Calculated properties

Crystal	Symmetry	System	experimental value	Functional	Remark	Ionization potential [eV]
In2Si2O7	C2/m	(110) surface, 10.3 Å film	-	DFT (LDA)	-	7.61
Al₂AsP(112̄0) surface	No. 156	7.8 Å thin film	-	HSE06@PBE	-	6.06
AlSb	-	film, in (112̄0) orientation,, with a thickness of about 11 Å	-	DFT (LDA)	-	5.19
zinc-blende SnGe(110) surface	-	4.4-Å-thick slab passivated with hydrogen	-	rev-vdW-DF2	-	5.07
Al6C3SeS2	P31m	(10-10) surface, 5.2 Å film	-	HSEsol	-	4.99
α-PbF₂(010) surface	-	7.7 Å thin film	-	DFT-PBEsol	-	6.61
tetragonal SnO	-	atomically thin sheet, 3L	SnO (P4/nmm): ionisation energy 4.65 eV (film, p-type, measured in air, photoelectron spectroscopy in air)	DFT (LDA)	-	4.59
HfThSi₂O₈(100) surface	No. 119	3.4 Å thin film	-	hybrid DFT (HSE06)	-	8.02
CsRbClI	R3m	(11-20) surface, 5.1 Å film	-	DFT-PBE	-	5.32
α-TeO₂(001) surface	-	11.2 Å thin film	-	hybrid DFT (HSE06)	-	6.82
AlGaAs₂(010) surface	No. 8	4.0 Å thin film	-	PBE+D3(BJ)	-	5.48
ZnAl₂P₂I₂	No. 42	atomically thin sheet, thickness 1 layer	-	hybrid DFT (HSE06)	doubtful: the k-points may have missed a band edge, or a crossing of bands	5.51
SnGeSTe(112̄0) surface	No. 160	4.2 Å thin film	-	DFT (r2SCAN)	-	5.02
Al₂CS(112̄0) surface	No. 160	10.4 Å thin film	-	DFT (r2SCAN)	-	4.82
LaOI	No. 129	atomically thin sheet, 2L	-	optB86b-vdW	-	6.60
vacancy-ordered double perovskite Cs₂SnCl₆(111) surface	-	18.6 Å thin film	-	HSE06@PBE	-	7.88